{"compound": "one nitrogen atom introduced into the amorphous Ta2N structure", "system": "mean of the model structures", "method": "r2SCAN on a learned potential's geometries", "remark": "a learned potential made the glass; too high, as those sites weren't relaxed in DFT", "median energy of its other sites above the most stable [eV]": 2.08}
{"compound": "Al–Ce co-doped polar o-phase HfO2 (Pca2_1) with Al on 6.25% and Ce on 3.12% of cation sites, compensated by vacancies on 1.56% of O sites", "system": "zero stress, single Hf29Al2CeO63 SQS cell, homogeneous polarization switching with polar and spacer layers interchanged", "method": "r2SCAN+rVV10", "remark": "not checked against measurements; another path to the same state is lower", "polarisation switching barrier [meV per formula unit]": 78.4}
{"compound": "substitutional point defect In_B in an unsupported h-BN monolayer", "method": "rev-vdW-DF2", "remark": "the electrons may not be bound; the conduction band edge is a weakly bound state; such values missed their lab check", "(−1/−2) double acceptor level below the conduction band [eV]": -0.79}
{"compound": "ZnGaInO4", "space_group": "P2/m", "system": "defect pair of Al on the Ga site and interstitial O (Al(Ga)–O(i)), Ga/Zn row ordering, q = +1, S = 1/2, near-Cs symmetry", "method": "HSE06", "combined contribution of all aluminum atoms to the net spin magnetisation [electrons]": 0.00, "combined contribution of all gallium atoms to the net spin magnetisation [electrons]": 0.00, "combined contribution of all indium atoms to the net spin magnetisation [electrons]": 0.01, "combined contribution of all oxygen atoms to the net spin magnetisation [electrons]": 0.99, "combined contribution of all zinc atoms to the net spin magnetisation [electrons]": 0.00}